According to PBE0, Ti2O3F2 [Immm] has a calculated VBM–CBM gap of 4.66 eV.